Calculations on Rb2LaLuTe4 (P2/m) with SevenNet-0 (machine-learned potential) yield a lowest optical phonon frequency at Γ (imaginary shown as negative) of 28.10 cm⁻¹.
Calculations on Mg2TiS4 (P-3m1) with MACE-MPA-0 (machine-learned potential) yield a lowest optical phonon frequency at Γ (imaginary shown as negative) of 77.01 cm⁻¹.
With MACE-MPA-0 (machine-learned potential), we obtain for Sc3Se2S (Immm) a lowest optical phonon frequency at Γ (imaginary shown as negative) of 81.98 cm⁻¹.
With LDA, we obtain for Ni2Ir4GaAl (P4/mmm) (remark: doubtful) a lowest optical phonon frequency at Γ (imaginary shown as negative) of 42.80 cm⁻¹.
With PBEsol, we obtain for K2Ga2As3 (P21/c) (+2.25% uniaxial strain along [100], other dimensions held) a lowest optical phonon frequency at Γ (imaginary shown as negative) of 26.93 cm⁻¹.
Calculations on C2As2O6S2 (C2/c) (at 6 GPa) with HSE06+D3(BJ) yield a lowest optical phonon frequency at Γ (imaginary shown as negative) of 34.82 cm⁻¹.
With PBEsol, we obtain for BaSeBr (Immm) a lowest optical phonon frequency at Γ (imaginary shown as negative) of 41.56 cm⁻¹.
Calculations on W6Ti7O30 (P3) with MACE-MPA-0 (machine-learned potential) yield a lowest optical phonon frequency at Γ (imaginary shown as negative) of 31.53 cm⁻¹.
With LDA, we obtain for NiCo3Zr2Si4 (P-4m2) a lowest optical phonon frequency at Γ (imaginary shown as negative) of 123.5 cm⁻¹.
With MACE-MPA-0 (machine-learned potential), we obtain for Pt4Ag3Sn (I4/mmm) a lowest optical phonon frequency at Γ (imaginary shown as negative) of 58.93 cm⁻¹.
Calculations on Ag4Zn2Si2SeSTe6 (P1) with MACE-MPA-0 (machine-learned potential) yield a lowest optical phonon frequency at Γ (imaginary shown as negative) of 25.37 cm⁻¹.
Calculations on WTa7 (Cmmm) with EAM (force field) yield a lowest optical phonon frequency at Γ (imaginary shown as negative) of 86.94 cm⁻¹.
Calculations on ordered Mg0.25Hg0.75Se (R3m) with PET-OMAD-S (machine-learned potential) yield a lowest optical phonon frequency at Γ (imaginary shown as negative) of 16.95 cm⁻¹.
With MACE-MPA-0 (machine-learned potential), we obtain for BaCuTeO6 (P312) a lowest optical phonon frequency at Γ (imaginary shown as negative) of 78.49 cm⁻¹.
Calculations on Os4Al (I4/m) with PET-OMat-S (machine-learned potential) yield a lowest optical phonon frequency at Γ (imaginary shown as negative) of 98.76 cm⁻¹.
With SevenNet-l3i5 (machine-learned potential), we obtain for AlIn2YN4 (P4/mmm) a lowest optical phonon frequency at Γ (imaginary shown as negative) of -361.9 cm⁻¹.